With TASK on r²SCAN+rVV10 geometries, we obtain for a polar Pca2_1 HfO2(001) slab between the (110) faces of two molybdenum electrodes shorted together (8 cation planes thick, bcc Mo strained to fit the film, abrupt single-domain model, polarization counted from cubic fluorite, with 1 O removed for each outermost cation at its top interface) (remark: not checked against measurements; such voltages were far off in lab checks, mostly with the wrong sign) a built-in voltage Vbi (top minus bottom electron barrier, D = 0) of -1.09 V.
Calculations on a shorted capacitor of polar (Pca21) Hf0.5Zr0.5O2 (001) between Si-ended CoSi2(001) electrodes (8 cation planes thick, ordered alloy, fluorite-type CoSi2 strained to fit the film, abrupt single-domain model, polarization counted from cubic fluorite, with 1/2 O added for each outermost cation at its top interface) with LDA on r²SCAN+rVV10 geometries (remark: not checked against measurements; the electrode is strained by up to 5.1%; such voltages were far off in lab checks, mostly with the wrong sign) yield a built-in voltage Vbi (top minus bottom electron barrier, D = 0) of 0.24 V.
With TASK on r²SCAN+rVV10 geometries, we obtain for a shorted capacitor of polar (Pca21) Hf0.5Zr0.5O2 (001) between N-ended TiN(111) electrodes (8 cation planes thick, ordered alloy, rock-salt TiN strained to fit the film, abrupt single-domain model, polarization counted from cubic fluorite, with 1 O added for each outermost cation at its top interface) (remark: not checked against measurements; an electrode reconstructed; sensitive to spin; such voltages were far off in lab checks, mostly with the wrong sign) a built-in voltage Vbi (top minus bottom electron barrier, D = 0) of -0.21 V.
With PBEsol on r²SCAN+rVV10 geometries, we obtain for a shorted capacitor of wurtzite Al0.67Sc0.33N (0001) between Pt(111) electrodes (8 cation planes thick, ordered alloy with zigzag chains of the rarer cation, fcc Pt strained to fit the film, abrupt single-domain model, with Mo in place of the metal of the electrode's first plane at its top interface) (remark: not checked against measurements; an electrode reconstructed; such voltages were far off in lab checks, mostly with the wrong sign) a built-in voltage Vbi (top minus bottom electron barrier, D = 0) of -0.79 V.
With LDA on r²SCAN+rVV10 geometries, we obtain for a short-circuited Ir(111)/Hf0.5Zr0.5O2(111)/Ir(111) capacitor with the film in the ferroelectric Pca2_1 phase (6 cation planes thick, ordered alloy, fcc Ir strained to fit the film, abrupt single-domain model, polarization counted from cubic fluorite, with 1/2 N added for each outermost cation at its top interface) (remark: not checked against measurements; such voltages were far off in lab checks, mostly with the wrong sign) a built-in voltage Vbi (top minus bottom electron barrier, D = 0) of 0.34 V.
With PBEsol on r²SCAN+rVV10 geometries, we obtain for a shorted capacitor of wurtzite Al0.67Sc0.33N (0001) between W(110) electrodes (8 cation planes thick, ordered alloy with zigzag chains of the rarer cation, bcc W strained to fit the film, abrupt single-domain model, with 2/3 N added for each outermost cation at its top interface) (remark: not checked against measurements; an electrode reconstructed; such voltages were far off in lab checks, mostly with the wrong sign) a built-in voltage Vbi (top minus bottom electron barrier, D = 0) of 0.70 V.
With PBEsol on r²SCAN+rVV10 geometries, we obtain for a polar Pca2_1 Hf0.5Zr0.5O2(111) slab between the (0001) faces of two ruthenium electrodes shorted together (6 cation planes thick, ordered alloy, hcp Ru strained to fit the film, abrupt single-domain model, polarization counted from cubic fluorite, with Mo in place of all the outermost cations and 1 O added for each outermost cation at its top interface) (remark: not checked against measurements; rough, as the potential in the film isn't linear; such voltages were far off in lab checks, mostly with the wrong sign) a built-in voltage Vbi (top minus bottom electron barrier, D = 0) of 0.33 V.
Calculations on a short-circuited RhAl/PbZr0.5Ti0.5O3/RhAl (001) heterostructure with Rh-terminated RhAl and with PbZr0.5Ti0.5O3 in the tetragonal P4mm phase (16 cation planes thick, ending in (Zr,Ti)O2 below and PbO above, ordered alloy, CsCl-type RhAl strained to fit the film, abrupt single-domain model) with LDA on r²SCAN+rVV10 geometries (remark: not checked against measurements; the electrode is strained by up to 5.2%; a band edge is near the Fermi level in r2SCAN+rVV10, so carriers may spill into the film; such voltages were far off in lab checks, mostly with the wrong sign) yield a built-in voltage Vbi (top minus bottom electron barrier, D = 0) of 0.60 V.